Simulation summary

- wurtzite GaN, Ga vacancy neighboring a F substitutional on N, charge +1, spin 1, about Cs symmetry, nucleus: Ga with 4 N at 1.93 to 1.94 Å, 1.93 Å from the atom with the most spin, mean of 2 alike: PBEsol on HSE06 geometries (remark: the ground state is unsure) ⁶⁹Ga quadrupole coupling constant 5.40 MHz, site spin magnetisation (Voronoi-cell integration) 0.003 electrons